DFT results

Crystal & Space group & System & Functional & Remark & Result & experimental value \\
\hline
In$_{4}$AlP$_{2}$Sb$_{3}$ & R3m & +0.75% equibiaxial strain in (0001) & MACE-MPA-0 (machine-learned potential) & - & E$_{strain}$ 0.977 meV per atom; average of the two in-plane principal stresses (tension taken as positive) 0.681 GPa & - \\
SnBiSbTe$_{4}$ & - & 2D sheet & PBE & - & cell parameter a 4.410 Å; nearest-neighbor distance averaged over all atoms 3.103 Å; thickness t measured between outermost atomic centres 11.22 Å; smallest first-neighbour distance of bismuth 3.073 Å; distance from Bi to its farthest first-shell neighbor 3.295 Å & - \\
germanium monosulfide & P6$_{3}$mc & - & PET-OMAD-S (machine-learned potential) & doubtful: it includes the strain energy of another functional's geometry & formation energy -0.12 eV/atom & GeS (orthorhombic, Pnma): formation enthalpy -69 kJ/mol \\
Bi4PO4I & C2/m & +1.5% biaxial strain in the (001) plane, other dimensions held & PBEsol & - & E$_{strain}$ 4.072 meV per atom; average of the two in-plane principal stresses (tension taken as positive) 2.440 GPa & - \\
ordered CdTe$_{0.25}$S$_{0.75}$ & P$\bar{4}$3m & - & PBEsol & - & orientationally averaged effective hole mass (harmonic average) 0.204 m0 & - \\
BaSrTa$_{2}$O$_{6}$ & Amm2 & +2.4% strain along [100], no Poisson relaxation & PBE & - & calculated band gap E$_{g}$ 0.00 eV & - \\
Pb$_{3}$S$_{2}$Se & I4/mmm & - & PBEsol & - & orientationally averaged effective hole mass (harmonic average) 0.135 m0 & - \\
CaNiSi$_{2}$O$_{6}$ clinopyroxene & - & uniaxially strained by +2% along [001] & PBE & - & magnetization M 0.20 μ_B/atom & - \\